DFT results

DyV3B4O12 (space group R32); PBE+U; a-axis lattice constant 9.660 Å; unit-cell parameter c 7.710 Å
FeNi5 (space group P-3m1); DFT-PBE; a-axis lattice constant 2.495 Å; unit-cell parameter c 12.26 Å; density 8.775 g/cm3; nearest-neighbor distance averaged over all atoms 2.490 Å
CoCu₃Al (space group No. 198); DFT-PBE; a-axis lattice constant 6.269 Å
Au₂CuSn₃ (space group No. 12), +1% uniaxial strain along [010]; DFT-PBEsol; a-axis lattice constant 21.99 Å; b lattice parameter 4.305 Å; unit-cell parameter c 5.360 Å; density 10.65 g/cm3; nearest-neighbor distance averaged over all atoms 2.703 Å; shortest Cu–neighbor distance in the first coordination shell 2.675 Å
Si₅C₄Ge (space group No. 156), at 16 GPa; DFT-PBEsol (remark: doubtful: the cell's symmetry or starting geometry may have kept it from a lower structure); a-axis lattice constant 3.013 Å; unit-cell parameter c 13.84 Å; density 3.985 g/cm3; nearest-neighbor distance averaged over all atoms 1.893 Å; shortest C–neighbor distance in the first coordination shell 1.833 Å; maximum first-shell bond length around carbon 1.864 Å
Ti2PbC (space group P63/mmc), -0.75% biaxial strain in the (0001) plane; DFT-PBEsol; a-axis lattice constant 3.162 Å; unit-cell parameter c 13.88 Å; density 8.706 g/cm3; nearest-neighbor distance averaged over all atoms 2.344 Å; shortest Pb–neighbor distance in the first coordination shell 3.002 Å; maximum first-shell bond length around lead 3.162 Å; vs experiment: unstrained Ti2PbC (MAX phase, P63/mmc): a = 3.2, c = 13.81 Å; unstrained Ti2PbC (P63/mmc): density 8.55 g/cm³ (theoretical density from lattice parameters)
AgIn₅Te₈ (space group No. 5); DFT-PBEsol; a-axis lattice constant 8.783 Å; b lattice parameter 12.37 Å; unit-cell parameter c 8.799 Å; density 5.913 g/cm3; nearest-neighbor distance averaged over all atoms 2.780 Å; β (conventional cell) 90.21 degrees
WMoSe₄ (space group No. 187), -0.8% biaxial strain in the (0001) plane; PBE+D3(BJ); a-axis lattice constant 3.253 Å; unit-cell parameter c 12.80 Å; density 8.431 g/cm3; nearest-neighbor distance averaged over all atoms 2.527 Å; shortest W–neighbor distance in the first coordination shell 2.531 Å; maximum first-shell bond length around tungsten 2.531 Å
WSeO₆ (space group No. 51); DFT-PBE; a-axis lattice constant 7.424 Å; b lattice parameter 7.350 Å; unit-cell parameter c 4.257 Å; density 5.130 g/cm3; nearest-neighbor distance averaged over all atoms 1.779 Å
Rb₆GaAlO₆ (space group No. 8), -3.6% biaxial strain in the (001) plane; DFT-PBE; a-axis lattice constant 7.129 Å; b lattice parameter 11.26 Å; unit-cell parameter c 7.224 Å; density 4.153 g/cm3; nearest-neighbor distance averaged over all atoms 2.235 Å; shortest O–neighbor distance in the first coordination shell 1.777 Å
Si₄CSn₃ (space group No. 6), at 1 GPa; DFT-r2SCAN; a-axis lattice constant 5.625 Å; b lattice parameter 3.853 Å; unit-cell parameter c 8.010 Å; density 4.596 g/cm3; nearest-neighbor distance averaged over all atoms 2.232 Å; shortest Si–neighbor distance in the first coordination shell 1.900 Å
Sn (space group Fm-3m), -2.4% uniaxial strain along [111]; DFT-PBEsol (remark: doubtful: the k-mesh, or the interpolation on it, may be too coarse); a-axis lattice constant 4.742 Å; density 7.402 g/cm3; nearest-neighbor distance averaged over all atoms 3.312 Å; shortest Sn–neighbor distance in the first coordination shell 3.312 Å; maximum first-shell bond length around tin 3.393 Å; mean lateral strain ε_lat 1.272 %; vs experiment: unstrained Sn (white tin (β, body-centred tetragonal), I41/amd): density 7.3 g/cm³
HfZrSi₂O₈ (space group No. 119), -3% biaxial strain in the (001) plane; DFT-PBEsol; a-axis lattice constant 6.392 Å; unit-cell parameter c 6.105 Å; density 6.043 g/cm3; nearest-neighbor distance averaged over all atoms 1.693 Å; shortest Si–neighbor distance in the first coordination shell 1.621 Å; maximum first-shell bond length around silicon 1.622 Å
AlVO2Se2 (space group P-6m2); PBE+D3(BJ); a-axis lattice constant 2.768 Å; unit-cell parameter c 13.18 Å; density 5.088 g/cm3; nearest-neighbor distance averaged over all atoms 2.364 Å; shortest Al–neighbor distance in the first coordination shell 2.768 Å; maximum first-shell bond length around aluminum 3.056 Å
In7AlN8 (space group Pm), +1% biaxial strain in the (001) plane; DFT-r2SCAN; a-axis lattice constant 6.119 Å; b lattice parameter 3.521 Å; unit-cell parameter c 11.22 Å; density 6.479 g/cm3; nearest-neighbor distance averaged over all atoms 2.097 Å; shortest In–neighbor distance in the first coordination shell 2.141 Å
CrNbCSi (space group No. 160), at 1.5 GPa; DFT-PBEsol; a-axis lattice constant 2.961 Å; unit-cell parameter c 19.13 Å; density 6.347 g/cm3; nearest-neighbor distance averaged over all atoms 2.158 Å; shortest Cr–neighbor distance in the first coordination shell 1.941 Å; maximum first-shell bond length around chromium 1.941 Å